Simulation summary

Mg1 O2 Sn1 (No. 99) by PBEsol+D3 => calculated band gap 1.49 eV
3R-WS2 by LDA => shear modulus (Hill average) 54.10 GPa, Young's modulus (Hill average) 129.8 GPa, elastic constant C11 268.4 GPa, elastic constant C12 61.77 GPa, elastic constant C13 19.86 GPa [expt.: WS2 (P63/mmc): Young's modulus = 302.4 GPa (monolayer)]
InGaAlN3 (P3m1), -0.75% biaxial strain in the (0001) plane by PBEsol => energy relative to the unstrained cell 1.585 meV/atom, mean in-plane stress, positive in tension -2.620 GPa
Cd1 S3 Se3 Zn5 (No. 8), (001)-plane biaxial strain: -1% by Stillinger-Weber (force field) => volume 21.9 Å³ per atom
Ge2Si3 (C2/m), +2.4% biaxial strain in the (001) plane by HSE06 => calculated smallest direct gap 1.210 eV
As2 In4 N1 P1 (No. 1), P1 chemical order, 58% hetero-pairs by PBE (remark: doubtful: it relaxed to a cell whose proportions differ from the given one's by over 8%) => volume 24.9 Å³ per atom
Zn5SSe2Te2 (Imm2) by LDA => mean electron effective mass 0.08 electron masses
Fe5 Ni3 (No. 65) by PBE => density of states within about 0.2 eV of the Fermi level 0.812 states/eV per atom, spin polarisation near the Fermi level -53.35 %, largest spin moment on one atom 2.679 μB